Simulation summary

Task: estimate the PBEsol result for HfZrTi2S8 (space group P422).
Answer: formation enthalpy -1.24 eV atom⁻¹

Q: What does PBEsol give for diplatinum silicide (Pt2Si) (space group P6_3/mmc) (remark: doubtful: it includes the strain energy of another functional's geometry)?
A: The formation enthalpy is -0.46 eV atom⁻¹.
Measurements on Pt2Si (I4/mmm) find a formation enthalpy of -213 kJ/mol, or -0.737 eV/atom (298 K).

Q: What does PBEsol give for CoPt2Ni (space group Cm)?
A: The formation enthalpy is -0.05 eV atom⁻¹.

Task: estimate the PBEsol result for ReNi2Si (space group Fm-3m).
Answer: formation enthalpy 0.06 eV atom⁻¹